Simulation summary

According to hybrid DFT (HSE06), a Co dopant on a Ga site (Co_Ga) in luzonite Ga0.75Al0.25As [P-43m] (ordered phase of the alloy) (remark: this charge state isn't settled) has a shortest Co–As bond length, q = -1 of 2.42 Å and a Co off-site displacement, q = -1 of 0.00 Å.
At the DFT (r2SCAN) level, Co on Al's site in InAl3As4 [P-43m] (an ordered alloy) (remark: this charge state isn't settled) shows a shortest Co–As bond length, q = 0 of 2.37 Å and a Co off-site displacement, q = 0 of 0.01 Å.